DFT results

Within ωB97X-D3(BJ), gaseous ZrHCl2 (name: dichlorohydridozirconium) is found to have a vibrational zero-point energy of 0.195 eV.
Within ωB97X-D3(BJ), gaseous BiF⁺ (doublet, cation of: bismuth monofluoride) is found to have a vibrational zero-point energy of 0.041 eV and an ω<sub>e</sub> of 668 cm-1.
gaseous PtCl2(CO)2⁺ (doublet, cation of: dicarbonyldichloroplatinum) was studied in ωB97X-D3(BJ), where its vibrational zero-point energy equals 0.536 eV, its ω<sub>min</sub> (harmonic) equals 70 cm-1 and its highest harmonic vibrational frequency equals 2378 cm-1.
gaseous Hf(OMe) (name: methoxohafnium) was studied in ωB97X-D3(BJ), where its vibrational zero-point energy equals 1.124 eV, its ω<sub>min</sub> (harmonic) equals 112 cm-1 and its highest harmonic vibrational frequency equals 3126 cm-1.
gaseous TiCl(OMe) (name: chloro(methoxo)titanium) was studied in ωB97X-D3(BJ), where its vibrational zero-point energy equals 1.159 eV and its highest harmonic vibrational frequency equals 3107 cm-1.
Within ωB97X-D3(BJ), gaseous RhI(CO)3⁺ (doublet, cation of: tricarbonyliodorhodium) is found to have a vibrational zero-point energy of 0.697 eV, an ω<sub>min</sub> (harmonic) of 55 cm-1 and a highest harmonic vibrational frequency of 2317 cm-1.
Within ωB97X-D3(BJ), gaseous Zn(acac)2 (name: bis(acetylacetonato)zinc) is found to have a vibrational zero-point energy of 6.178 eV.
Within ωB97X-D3(BJ), gaseous HfFCl⁻ (doublet, anion of: chlorofluorohafnium) is found to have a vibrational zero-point energy of 0.057 eV.